DFT results

1. interstitially segregated N at the Σ3 (111)[1-10] STGB in bcc Mo, nitrogen at an areal density of one atom per 0.17 nm² of interface, tensile loading normal to the interface at 0 K, no transverse strain allowed, 30-site bicrystal with a minimum width of 4.5 Å and interfaces 14 Å apart: DFT (PBEsol) (remark: not checked against measurements) last normal stress before it first gives way 30.4 GPa
2. interstitially segregated C at the Σ3 (111)[1-10] STGB in bcc W, carbon at an areal density of one atom per 0.17 nm² of interface, tensile loading normal to the interface at 0 K, no transverse strain allowed, 30-site bicrystal with a minimum width of 4.5 Å and interfaces 14 Å apart: DFT (PBEsol) (remark: not checked against measurements) last normal stress before it first gives way 40.8 GPa
3. Zr substituting for Ni at the Σ9 (221)[1-10] symmetric tilt grain boundary in CsCl-type NiAl, zirconium at an areal density of one atom per 0.25 nm² of interface, tensile loading normal to the interface at 0 K, no transverse strain allowed, 56-site bicrystal with a minimum width of 4.0 Å and interfaces 14 Å apart: RPBE (remark: not checked against measurements; a lower structure of the boundary may exist) last normal stress before it first gives way 9.0 GPa
4. interstitial O at the Σ5 (210)[001] symmetric tilt grain boundary in fcc Cu, oxygen at an areal density of one atom per 0.14 nm² of interface, tensile loading normal to the interface at 0 K, no transverse strain allowed, 30-site bicrystal with a minimum width of 3.6 Å and interfaces 12 Å apart: RPBE (remark: not checked against measurements) last normal stress before it first gives way 0.6 GPa